Simulation summary

formula; symmetry; case; functional; γ_surf [J/m2]
Ru2Si(100) surface; Pnma; Si termination above Ru; r2SCAN; 2.70